Co5Cu3 (space group P-6m2), +2.4% biaxial strain in the (0001) plane by AM05 => net magnetic moment μ 1.05 μB per atom
Sr2RhO4 (space group I4/mmm, #139) by PBE => net magnetic moment μ 0.14 μB per atom